DFT results

Q: What does MACE-MPA-0 (machine-learned potential) give for Sc$_2$TaNbO$_8$ [#71] (remark: doubtful: the cell and its end members may not have kept one structure)?
A: The energy of mixing from ScTaO4 and ScNbO4 in the Cmmm structure is -0.721 meV/atom.